* amorphous HfO2 on amorphous InGaZn4O7, Hf atom (bonded to 6 O at 1.98 to 2.20 Å; 1.7 Å into the amorphous HfO2 from the interface) in a stack: PBEsol ΔSCF on HSE06 geometries (remark: atoms' shifts narrowly missed their lab check; one small model of the interface; the frozen core made Hf's shifts 21% too large in test molecules) Hf 4f core-level shift with respect to the mean binding energy in the a-HfO2 interior -0.09 eV, initial-state component of the hafnium 4f chemical shift from the mean peak position inside the amorphous HfO2 -0.10 eV, final-state (relaxation) component of the Hf 4f chemical shift referenced to the mean peak position inside the amorphous HfO2 0.01 eV
* rutile-phase TiO2 containing 2 Al in place of Ti and 1 vacant O site per 8 formula units, lowest arrangement found, (101) film at +1% biaxial strain, space group P1: r²SCAN+rVV10 (remark: not checked against measurements) calculated energy gap 2.55 eV
* SiH3 on clean Si(100)-p(2×2) with buckled dimers, coverage 0.85 per nm², reacted: split into SiH (on Si) and 2 × H (on Si), 2 Si-H bonds opened: r²SCAN+rVV10 (remark: this method missed its lab check; other products may be lower) reactive adsorption energy from the gas (negative if exothermic) -3.65 eV
* low-density amorphous InGaZnO4 (5.24 g/cm³), In atom (neighbours O at 2.11, 2.12, 2.14, 2.19, 2.24 and 2.36 Å; nearest metal Ga at 3.00 Å; 5.23 Å from the defect) at an O vacancy (charge +1; the missing O was bonded to 1 In and 2 Zn; nearest metals Zn at 1.7 Å, In at 2.2 Å, Zn at 2.3 Å, Zn at 3.7 Å and In at 4.0 Å): LAK on r²SCAN geometries (remark: not checked against measurements; a learned potential made the glass; the isotropic part lacks core polarization; this form is never the stable one in HSE06) a_iso(¹¹⁵In) 96.0 MHz, principal value of A(¹¹⁵In) with the smallest magnitude 91.0 MHz, A_mid(¹¹⁵In) (hyperfine principal value of intermediate magnitude) 92.0 MHz, principal value of A(¹¹⁵In) with the largest magnitude 105 MHz
* Li-Al compound LiAl (Fd-3m), paired Li and Al vacancies: PBEsol (remark: not checked against measurements; its lowest form is 2 × Li vacancy plus Li on Al's site) Eb (2 × Li vacancy and Li on Al's site, positive if bound) -0.22 eV
* amorphous InGaZnO_x (In/Ga/Zn molar ratio 2/2/1), O atom (bonded to 2 In, 1 Ga and 1 Zn at 1.84 to 2.60 Å), defect-free, quenched sample 3: HSE06 on r²SCAN geometries (remark: such values missed their lab check; a learned potential made the glass) ¹⁷O C_Q -4.16 MHz
* Ta_Al substitution at the Σ3 (112)[1-10] STGB in CsCl-type RuAl, 1.15 solute atoms per nm²: PBEsol + Landauer transport (remark: the same calculation in r2SCAN missed its lab check on pure metals' clean boundaries; may not be converged) additional specific resistance due to the solute 0.040 fΩ m², area-specific resistance 0.662 fΩ m², average probability of electron reflection 47.5 %, area-normalized Landauer conductance 0.7172 ×10¹⁵ S/m²
* O–Pt pair (neutral atoms, isolated), lowest electronic state found, relative to the separate atoms: scalar-relativistic ωB97M-V (remark: not checked against measurements; lacks spin-orbit coupling, which matters here) interaction energy at a separation of 0.8 Å 159.0 eV, interaction energy at a separation of 0.9 Å 91.66 eV, interaction energy at a separation of 1 Å 52.35 eV, interaction energy at a separation of 1.1 Å 28.53 eV, interaction energy at a separation of 1.2 Å 13.98 eV, interaction energy at a separation of 1.3 Å 5.276 eV
* gaseous GeCl(OH), name: chloro(hydroxo)germanium: ωB97X-D3(BJ) Ge–Cl separation 2.205 Å, Ge–O separation 1.771 Å, ∠Cl–Ge–O 98 deg
* wurtzite AlN alloyed with Mg and Zr at 8.33% and 8.33% of the cation sites, respectively, (0001) film at -2% biaxial strain, one quasi-random Al40Mg4Zr4N48 cell: LDA (remark: the same calculation in r2SCAN+rVV10 missed its lab check) εxx^∞ (x ⊥ c) 4.89, high-frequency relative permittivity ε∞ along c 5.18
* aqueous conversion of [Sn(NH3)(OH)(H2O)3]⁺ (roughly square pyramidal, singlet) to [Sn(NH3)(OH)(H2O)]⁺ (trigonal pyramidal, singlet), balanced by liquid water: LC-ωPBE-D3(BJ)/SMD//B3LYP-D4 with no outer waters (remark: not checked against measurements) ΔG° at 25 °C -16.8 kJ/mol
* B1-MgO/B1-BeO (001) superlattice, 7 and 1 cation planes in turn, stress-free, space group P21: HSE06 on r²SCAN+rVV10 geometries (remark: not checked against measurements; functionals give different space groups) calculated energy gap 6.45 eV
* hydroxylated α-cristobalite SiO2(101) (single silanols, 4.9 OH/nm²), C atom (bonded to 3 H and C; one of 6 alike) of intact adsorbed La(iPrCp)3, coverage 0.61 per nm²: r²SCAN ΔSCF on r²SCAN+rVV10 geometries (remark: not checked against measurements) core-level C 1s binding-energy shift (relative to C bonded to 3 H and C in gaseous La(iPrCp)3, 1.52 Å from its heavy neighbour) -0.43 eV, initial-state part of the C 1s shift (relative to C bonded to 3 H and C in gaseous La(iPrCp)3, 1.52 Å from its heavy neighbour) -0.05 eV, final-state (screening) part of the C 1s shift (relative to C bonded to 3 H and C in gaseous La(iPrCp)3, 1.52 Å from its heavy neighbour) -0.38 eV
* gallium nitride (GaN) (P63mc), wurtzite structure, in shear on (11-22) along [-1-123], other stresses relaxed: PBEsol (remark: the same calculation in r2SCAN missed its lab check) ideal shear strength (ISS) taken as the first peak in true stress 19.6 GPa
* a-TiO2 (4.1 OH/nm²), reaction SiMe2(NMe2)2 → SiMe2(NMe2)* + NMe2* (SiMe2(NMe2)2 = bis(dimethylamino)dimethylsilane), 1.46 nm² cell: HSE06-D3(BJ)//r²SCAN+rVV10 (remark: not checked against measurements; one patch of a glass that a learned potential made) energy of the adsorbed products relative to the separated reactants, with surface annealing -1.61 eV
* gaseous SiCl3(SH), name: trichloro(sulfanyl)silane: binary-encounter-Bethe (BEB) theory on Hartree-Fock orbitals with an ωB97M-V threshold (remark: not checked against measurements) peak value of the total electron ionisation cross-section Q_ion 14.9 Å², electron impact energy at maximum σ_ion 70 eV
* intermediate in the gas-phase ligand-exchange reaction ScCl3 + BH3 → ScHCl2 + BH2Cl, singlet, with both the old and the new bonds: ωB97X-D3(BJ) S − S(separated reactants) at 298 K and 1 bar -142.4 J/(mol K), Sc–B bond length (additional bond between the reactants) 2.35 Å, Mayer bond order for the additional inter-reactant Sc-B bond 0.34, Sc–H bond length (additional bond between the reactants) 2.16 Å, Mayer bond order for the additional inter-reactant Sc-H bond 0.20, Hirshfeld group charge Q of the atoms originating from the first reactant 0.12 e
* bare Cu(100), reaction SiMe3(NMe2) → SiMe3* + NMe2* (SiMe3(NMe2) = (dimethylamino)trimethylsilane), 1.01 nm² cell, gas at 10 Pa: transition-state theory on rev-vdW-DF2//r²SCAN+rVV10 (remark: this method missed its lab check on sticking probabilities; a lower path may exist; with estimated vibrations) base-10 logarithm of the unimolecular rate constant from the adsorbed state in s⁻¹ at 250 °C -3.7
* oxygen vacancy with 2 incorporated fluorine atoms near the interface of amorphous Al2O3 on amorphous InGaZnO4, 2.4 Å into the amorphous InGaZnO4 from interface 1: r2SCAN (remark: one site in one model; a nearby site is lower; a lower state of another sort isn't counted; a lower structure may be missing; not checked against measurements) ΔE of the passivation reaction with F2 molecules as reference, EF = midgap of a-InGaZnO4 (ΔE < 0 exothermic) -6.65 eV, reaction energy of defect + 2 HF → passivated defect + H2 (negative if exothermic), Fermi level at mid-gap of amorphous InGaZnO4 -1.02 eV
* gas-phase reaction SiMe3(NHSiMe3) + HF → SiMe3F + SiMe3(NH2): ωB97M-V//PBE0-D3(BJ) (remark: not checked against measurements; the barrier from the reactants' complex may be much higher) Δ‡H (one step, 298 K, from separated reactants) 41.3 kJ/mol, one-step Gibbs activation energy at 298 K and 1 bar with respect to the free reactants 87 kJ/mol, one-step Gibbs activation energy at 500 K and 1 bar with respect to the free reactants 120 kJ/mol, one-step Gibbs activation energy at 700 K and 1 bar with respect to the free reactants 153 kJ/mol
* zinc-blende GeSi (F-43m), substitutional chromium on the germanium site, ordered model, neutral, 2 unpaired electrons, 1e20 defects/cm³: HSE06 (partly with r²SCAN force constants) + T-matrix and Boltzmann transport (remark: the same calculation in r2SCAN missed its lab check; leaves out scattering by the defect's spin or reorientation; from a small supercell, whose images affect the defect strongly; the real, disordered material conducts heat much less well) phonon thermal conductivity at 200 K 73.8 W m⁻¹ K⁻¹, phonon thermal conductivity at 400 K 43.6 W m⁻¹ K⁻¹, phonon thermal conductivity at 600 K 32.8 W m⁻¹ K⁻¹
* bare Ir(111) slab, C atom (bonded to H, 2 C and Zr; one of 5 alike) of intact adsorbed ZrCp(NMe2)3, coverage 0.98 per nm²: RPBE ΔSCF on r²SCAN+rVV10 geometries (remark: its lab check passed, but had no case like this; at best metastable, as a reacted form is lower; the hole is probably overscreened in this small cell; a charge-transfer final state, so the main line may lie higher) C 1s XPS peak position on a Fermi-referenced binding-energy scale calibrated with one measured line 284.93 eV
* SiH3OC(CH3)(CHC(CH3)(O)) adsorbed on the Mo(110) surface: RPBE//rev-vdW-DF2 (remark: the same calculation in rev-vdW-DF2 missed its lab check; a lower, chelated state may have been missed; some starts fell apart, so it may be short-lived) adsorption energy (negative values indicate binding) -2.34 eV, formation energy with CH4(g), H2O(g), SiH4(g) and H2(g) as reference species 3.87 eV
* the reaction HN(CH3)2* → N(CH3)2* + H* on Si-terminated tetragonal WSi2(112): harmonic transition-state theory on optB88-vdW//rev-vdW-DF2 (remark: the same calculation in rev-vdW-DF2 missed its lab check on barriers) log10 of the forward rate constant in s⁻¹ at 200 °C 4.6, log10 of the forward rate constant in s⁻¹ at 300 °C 6.1, log10 of the forward rate constant in s⁻¹ at 400 °C 7.1, log10 of the reverse rate constant in s⁻¹ at 300 °C, per site at unit coverages -0.5, log10 γ at 300 °C, γ = reaction probability per gas-surface collision 0.0
* aqueous conversion of [MoOF3(H2O)2] (distorted octahedral, doublet) to [MoOF3(H2O)] (square pyramidal, doublet), balanced by liquid water: PBE0-D3(BJ)/SMD//B3LYP-D4 with no outer waters (remark: not checked against measurements) ΔG° at 25 °C 6.1 kJ/mol
* free-standing (010) slab of monoclinic (P21/c) ZrO2 with 8 cation layers, bare: LDA on r²SCAN+rVV10 geometries (remark: not checked against measurements) γ_surf (mean of both faces) 1.60 J/m2, E − E(bulk monoclinic P21/c) 334.1 meV per cation, vacuum-level difference ΔE_vac between the two sides (absolute value) 0.00 eV
* c-CeO2(111) (fluorite, Fm-3m, free-standing slab, 5 cation layers), with 1 × (O replaced by 2 F) on each face per 51 Å² cell: r²SCAN+rVV10 (remark: not checked against measurements) average metal–oxygen bond distance for surface O bonded to 4 cations 2.35 Å, mean Bader charge of 4-coordinate oxygen at the surface -1.19 e
* ZnO (P63mc) at a doping level of 1.2×10²¹ cm⁻³ (2.78% substitution of O by H), periodic array of neutral dopants, at the undoped r2SCAN lattice, site symmetry 3m, no spin-orbit coupling: HSE06 on r²SCAN geometries (remark: not checked against measurements; another form is close in energy, and other methods may prefer it) Fermi level relative to the conduction band minimum in the rigid-band model of the undoped host with the same number of electrons 1.175 eV, N(EF) of the undoped host with rigid bands filled to the same electron concentration 1.9e+21 per eV per cm³
* C54-TiSi2, substitutional vanadium on the titanium site: RPBE (remark: not checked against measurements) defect relaxation volume -4.7 Å³, biaxial strain coefficient of the formation energy, (001) plane, tensile strain positive 61 meV/%, ∂E_form/∂ε for [100] uniaxial loading with free lateral relaxation, tensile strain positive 28 meV/%
* gaseous SnCl(OH)3, name: chlorotrihydroxotin: ωB97M-V without VV10//ωB97X-D3(BJ) magnitude of the dipole moment 1.27 D
* amorphous In-Ga-Zn oxide (In:Ga:Zn = 1:1:2), O atom (bonded to 1 In and 2 Zn; 3.67 Å from the defect) at an O vacancy holding one H (charge +1; as H on metal; the missing O was bonded to 1 Ga and 2 Zn; nearest metals Ga at 1.8 Å, Zn at 2.0 Å, Zn at 2.5 Å, Zn at 3.5 Å and Zn at 3.7 Å): r2SCAN (remark: not checked against measurements; a learned potential made the glass; without the cell's charged background, about 0.2 eV higher per unit of positive charge; with the core hole its sign may differ) initial-state oxygen 1s core-electron binding energy minus its mean value in the film without defects -0.46 eV, initial-state O 1s core-level shift (CLS) from the same atom's binding energy in the pristine structure 0.01 eV
* gas-phase reaction MoCl5(NHMe) → MoCl5 + NHMe: CCSD(T)//PBE0-D3(BJ) (remark: not checked against measurements) bond strength as the dissociation enthalpy at T = 298 K 162.7 kJ/mol